[Zn(NH3)(OH)(H2O)3]+ in aqueous media, trigonal bipyramidal, S = 0 by ωB97M-V/SMD//B3LYP-D4 with no outer waters -> WBI(Zn–NH3) 0.20, Wiberg bond index (WBI) between Zn and the hydroxo ligand 0.25, lowest Zn–H2O bond order (Wiberg) 0.08, largest Zn–water Wiberg bond order 0.11